Calculated properties

Task: estimate the PBEsol on HSE06 geometries result for Ru on Ti's site in rutile TiO2 (P42/mnm) (charge +3, spin 1/2, about Cs symmetry, nucleus: Ti with 6 O at 1.84 to 2.11 Å, 3.09 Å from the atom with the most spin, mean of 2 alike) (remark: not checked against measurements).
Answer: CQ(⁴⁷Ti) 12.7 MHz

Task: estimate the PBEsol on HSE06 geometries result for chromium at the titanium position in antiferrodistortive strontium titanate (charge +1, spin 1/2, about C1 symmetry, nucleus: Ti with 6 O at 1.83 to 2.09 Å, 3.94 Å from the atom with the most spin) (remark: not checked against measurements; some of the distortion may be the host's own; the sign means little, as η is near 1).
Answer: CQ(⁴⁷Ti) -3.59 MHz